When SnPb5Si4Ge2 (Cm) is calculated with SCAN, the DOS within ~0.4 eV of EF is 0.090 states/eV per atom. We ran HSE06+D3 on monoclinic ordered BeTe₀.₇₅S₀.₂₅ (Pm, monoclinic) and found that its density ρ is 4.310 g/cm3, its mean distance to the closest neighbouring atom is 2.270 Å, its a-axis lattice constant is 6.571 Å, its b is 3.813 Å, its cell length c is 7.246 Å and its cell angle beta (conventional cell) is 106.9 °. We ran LDA on triclinic MgCd₂S₂Se (P1, triclinic) (remark: doubtful: it includes the strain energy of another functional's geometry) and found that its heat of formation is -0.84 eV atom⁻¹. We ran MACE-MPA-0+D3(BJ) (machine-learned potential) on K2TlBiI4Br2 (P1) and found that its cell volume per atom is 43.5 Å³/atom.